First-principles data

compound	system	method	transition-state Bader charge of the reacting In atom [e]	transition-state Bader charge of the reacting C atom [e]
pristine Ta(110) surface	reaction InMe3 → InMe2* + Me* (dissociative adsorption), surface cell area 1.23 nm²	r2SCAN+rVV10	0.60	-0.55